Calculated properties

DFT-r2SCAN predicts that triclinic BaMn<sub>2</sub>AsN<sub>2</sub> (space group P-1, triclinic) has a bulk modulus K of 38 GPa.
DFT-r2SCAN gives rhombohedral Y<sub>2</sub>Zn<sub>16</sub>Ga (space group R3m, rhombohedral) a bulk modulus K of 95 GPa.
DFT-r2SCAN predicts that tetragonal Ti<sub>5</sub>NbBi<sub>2</sub> (space group P-4m2, tetragonal) has a bulk modulus K of 115 GPa.
DFT-r2SCAN predicts that rhombohedral BaCa<sub>2</sub>LaAu<sub>4</sub> (space group R-3m, rhombohedral) has a bulk modulus K of 41 GPa.
DFT-r2SCAN predicts that tetragonal Pd<sub>5</sub>CuAu<sub>2</sub> (space group I4/mmm, tetragonal) has a bulk modulus K of 176 GPa.
r²SCAN+rVV10 gives tetragonal Ca<sub>2</sub>Zr<sub>2</sub>BiSb (space group P4mm, tetragonal) a bulk modulus K of 63 GPa.
DFT-r2SCAN gives orthorhombic SrMg<sub>7</sub>Al<sub>5</sub> (space group Imm2, orthorhombic) a bulk modulus K of 50 GPa.
DFT-r2SCAN predicts that trigonal Nb<sub>3</sub>V<sub>8</sub>W (space group P3m1, trigonal) has a bulk modulus K of 208 GPa.